amorphous multicomponent oxide with In, Ga and Zn cations in a mole ratio of 2:1:2, nearest metal to an H on metal at an O vacancy holding one H (charge +1) / HSE06 ΔSCF on r²SCAN geometries (remark: not checked against measurements; a learned potential made the glass; without the cell's charged background, about 0.2 eV higher per unit of positive charge; some sites include a lasting rearrangement of the glass) / Zn 2p binding energy minus its mean value in the defect-free film (averaged over 8 Zn sites) 0.39 eV / Zn 2p BE shift vs. the defect-free film's Zn mean (lowest of 8 Zn sites) 0.04 eV / Zn 2p BE shift vs. the defect-free film's Zn mean (highest of 8 sites occupied by Zn) 0.70 eV
amorphous multicomponent oxide with In, Ga and Zn cations in a mole ratio of 3:2:1, Zn atom (neighbours O at 1.97, 2.04, 2.09 and 2.25 Å; H at 1.73 Å; nearest metal Zn at 3.16 Å; 1.73 Å from the defect) at interstitial H (charge -1; as H on metal; nearest metals Zn at 1.7 Å, In at 2.0 Å, Ga at 3.0 Å, In at 3.3 Å and Zn at 3.4 Å) / r²SCAN ΔSCF (remark: not checked against measurements; a learned potential made the glass; usually not the lowest form at this charge; includes a lasting rearrangement of the glass; without the cell's charged background, about 0.2 eV higher per unit of positive charge) / Zn 2p core-level binding energy shift relative to the Zn average in the defect-free film -0.20 eV
copper oxide Cu<sub>2</sub>O in #224, nearest-neighbor Zn<sub>Cu</sub>–H<sub>i</sub> pair, charge 0, atom: Zn with 1 H at 1.62 Å and 2 O at 1.91 to 1.95 Å, part of the defect / HSE06 ΔSCF on r²SCAN geometries (remark: such values missed their lab check, which had only other elements) / Zn 2p core-level shift with respect to Zn_Cu in the +1 charge state -1.37 eV
amorphous GaZnO_x (Ga/Zn = 1/1), Zn atom (neighbours O at 1.89, 1.94, 1.97 and 2.09 Å; nearest metal Zn at 2.90 Å; 3.49 Å from the defect) at an O vacancy (charge +2; the missing O was bonded to 1 Ga and 3 Zn; nearest metals Ga at 2.1 Å, Zn at 2.7 Å, Zn at 2.8 Å, Zn at 2.9 Å and Ga at 3.2 Å) / r²SCAN ΔSCF (remark: not checked against measurements; a learned potential made the glass; includes a lasting rearrangement of the glass; without the cell's charged background, about 0.2 eV higher per unit of positive charge) / Zn 2p core-level binding energy shift relative to the Zn average in the defect-free film -0.25 eV
a-InGaZnO<sub>4</sub>, Zn atom (with a share of the trapped electrons; neighbours O at 1.98 and 2.19 Å; H at 1.70 Å; nearest metal Ga at 2.51 Å; 1.42 Å from the defect) at an O vacancy with one H 2.1 Å away (charge -1; as H on metal; the missing O was bonded to 1 Ga and 2 Zn; the metals nearest to the vacant site are Zn at 1.4 Å, Ga at 1.6 Å, Zn at 2.8 Å, Zn at 3.4 Å and Zn at 3.6 Å) / HSE06 ΔSCF on r²SCAN geometries (remark: not checked against measurements; a learned potential made the glass; metals trap two of the electrons, and in HSE06 such forms are almost never as stable as charge +1; without the cell's charged background, about 0.2 eV higher per unit of positive charge) / Zn 2p core-level binding energy shift relative to the Zn average in the defect-free film -0.13 eV
amorphous InZnO_x (In/Zn = 1/3), Zn atom (neighbours O at 1.93, 1.96 and 1.96 Å; H at 1.84 Å; nearest metal In at 3.09 Å; 1.84 Å from the defect) at an O vacancy holding one H (charge +1; as H on metal; the missing O was bonded to 1 In and 3 Zn; nearest metals In at 1.8 Å, Zn at 2.1 Å, Zn at 2.2 Å, Zn at 2.2 Å and In at 3.3 Å) / HSE06 ΔSCF on r²SCAN geometries (remark: not checked against measurements; a learned potential made the glass; without the cell's charged background, about 0.2 eV higher per unit of positive charge) / Zn 2p core-level binding energy shift relative to the Zn average in the defect-free film 0.22 eV
amorphous Ga-Zn oxide (Ga:Zn = 1:2), Zn atom (neighbours O at 1.95, 1.98 and 2.03 Å; H at 1.63 Å; nearest metal Zn at 3.07 Å; 1.63 Å from the defect) at an O vacancy holding one H (charge -1; as H on metal; the missing O was bonded to 1 Ga and 3 Zn; nearest metals Zn at 1.8 Å, Zn at 1.9 Å, Ga at 2.3 Å, Zn at 2.4 Å and Zn at 3.3 Å) / LAK ΔSCF on r²SCAN geometries (remark: not checked against measurements; a learned potential made the glass; metals trap two of the electrons, and in HSE06 such forms are almost never as stable as charge +1; includes a lasting rearrangement of the glass; without the cell's charged background, about 0.2 eV higher per unit of positive charge) / Zn 2p core-level binding energy shift relative to the Zn average in the defect-free film -0.15 eV
Al<sub>2</sub>O<sub>3</sub> on InGaZn<sub>4</sub>O<sub>7</sub> (both amorphous), Zn atom (bonded to 3 O at 2.03 to 2.10 Å and 1 C at 2.05 Å; bonded to the added C; 1.1 Å into the amorphous InGaZn4O7 from the interface) at C on O's site with added H (charge -1; 1.6 Å into the amorphous InGaZn4O7 from the interface) in a stack / HSE06 ΔSCF (remark: atoms' shifts narrowly missed their lab check; one small model of the interface) / Zn 2p binding energy shift with respect to the same atom without the defect -0.62 eV
amorphous GaZnO_x (Ga/Zn = 1/5), Zn atom (neighbours O at 1.90, 1.95 and 1.99 Å; nearest metal Zn at 2.82 Å; 2.63 Å from the defect) at interstitial H (charge +1; as a hydroxyl; nearest metals Zn at 2.4 Å, Zn at 2.5 Å, Zn at 2.6 Å, Zn at 2.6 Å and Ga at 2.8 Å) / r²SCAN ΔSCF (remark: not checked against measurements; a learned potential made the glass; without the cell's charged background, about 0.2 eV higher per unit of positive charge) / Zn 2p core-level binding energy shift relative to the Zn average in the defect-free film 0.86 eV
Al<sub>2</sub>O<sub>3</sub> on InGa<sub>3</sub>Zn<sub>2</sub>O<sub>8</sub> (both amorphous), Zn atom (bonded to 3 O at 1.98 to 2.23 Å and 1 Ga at 2.56 Å; 1.5 Å from the defect's centre; 6.5 Å into the amorphous InGa3Zn2O8 from the interface) at an O vacancy (charge 0; 6.5 Å into the amorphous InGa3Zn2O8 from the interface) in a stack / r²SCAN ΔSCF on HSE06 geometries (remark: atoms' shifts narrowly missed their lab check; one small model of the interface) / Zn 2p binding energy shift relative to the average inside the defect-free amorphous InGa<sub>3</sub>Zn<sub>2</sub>O<sub>8</sub> 0.10 eV
amorphous multicomponent oxide with In, Ga and Zn cations in a mole ratio of 1:1:2, Zn atom (neighbours O at 1.85, 1.97 and 2.10 Å; H at 1.67 Å; nearest metal In at 3.03 Å; 1.67 Å from the defect) at an O vacancy holding one H (charge +1; as H on metal; the missing O was bonded to 2 In and 2 Zn; nearest metals Zn at 1.7 Å, In at 2.2 Å, In at 2.5 Å, Zn at 2.7 Å and Ga at 3.2 Å) / r²SCAN ΔSCF (remark: not checked against measurements; a learned potential made the glass; without the cell's charged background, about 0.2 eV higher per unit of positive charge) / Zn 2p core-level binding energy shift relative to the Zn average in the defect-free film 0.48 eV
HfO<sub>2</sub> on In<sub>3</sub>GaZn<sub>2</sub>O<sub>8</sub> (both amorphous), Zn atom (bonded to 4 O at 1.90 to 2.12 Å; 2.1 Å from the defect's centre; 5.5 Å into the amorphous In3GaZn2O8 from the interface) at an O vacancy (charge +2; 4.0 Å into the amorphous In3GaZn2O8 from the interface) in a stack / PBEsol ΔSCF on HSE06 geometries (remark: atoms' shifts narrowly missed their lab check; one small model of the interface; atoms move off their sites; the defect has rebonded away from its first site) / Zn 2p binding energy shift relative to the average inside the defect-free amorphous In<sub>3</sub>GaZn<sub>2</sub>O<sub>8</sub> 0.52 eV / Zn 2p core-level shift in the initial-state approximation, relative to the average for atoms inside the amorphous In<sub>3</sub>GaZn<sub>2</sub>O<sub>8</sub> in the absence of the defect 0.54 eV / final-state term in ΔE<sub>B</sub>(Zn 2p), taking the interior mean of the defect-free amorphous In<sub>3</sub>GaZn<sub>2</sub>O<sub>8</sub> as zero -0.02 eV
amorphous multicomponent oxide with In, Ga and Zn cations in a mole ratio of 3:1:1, Zn atom (neighbours O at 1.91, 1.93 and 1.94 Å; nearest metal Zn at 3.14 Å; 2.66 Å from the defect) at an O vacancy (charge +2; the missing O was bonded to 3 In and 1 Zn; nearest metals In at 2.2 Å, In at 2.4 Å, Zn at 2.7 Å, In at 2.7 Å and Zn at 2.9 Å) / HSE06 ΔSCF on r²SCAN geometries (remark: not checked against measurements; a learned potential made the glass; without the cell's charged background, about 0.2 eV higher per unit of positive charge) / Zn 2p core-level binding energy shift relative to the Zn average in the defect-free film 0.76 eV
amorphous In-Zn oxide (In:Zn = 1:5), Zn atom (neighbours O at 1.93, 1.94 and 2.02 Å; H at 1.69 Å; nearest metal Zn at 2.70 Å; 1.69 Å from the defect) at an O vacancy holding one H (charge +1; as H on metal; the missing O was bonded to 1 In and 3 Zn; nearest metals Zn at 2.0 Å, Zn at 2.2 Å, In at 2.6 Å, Zn at 2.7 Å and Zn at 3.2 Å) / HSE06 ΔSCF on r²SCAN geometries (remark: not checked against measurements; a learned potential made the glass; without the cell's charged background, about 0.2 eV higher per unit of positive charge) / Zn 2p core-level binding energy shift relative to the Zn average in the defect-free film 0.08 eV
amorphous Al2O3 on amorphous InGaZnO4, Zn atom (bonded to 4 O at 1.87 to 2.16 Å; 2.3 Å from the defect's centre; 0.8 Å into the amorphous InGaZnO4 from the interface) at an O vacancy (charge +2; 0.2 Å into the amorphous InGaZnO4 from the interface) in a stack / r²SCAN ΔSCF on HSE06 geometries (remark: atoms' shifts narrowly missed their lab check; one small model of the interface; includes a wider rearrangement of the stack) / Zn 2p binding energy shift with respect to the same atom without the defect 0.87 eV
amorphous InZnO_x (In/Zn = 1/2), Zn atom (with a share of the trapped electrons; neighbours O at 1.93 and 1.97 Å; nearest metal Zn at 2.47 Å; 1.83 Å from the defect) at an O vacancy (charge 0; the missing O was bonded to 5 Zn; nearest metals Zn at 1.7 Å, Zn at 1.8 Å, Zn at 2.0 Å, Zn at 2.1 Å and Zn at 2.5 Å) / HSE06 ΔSCF on r²SCAN geometries (remark: not checked against measurements; a learned potential made the glass; it may ionize in a larger cell) / Zn 2p core-level binding energy shift relative to the Zn average in the defect-free film 0.04 eV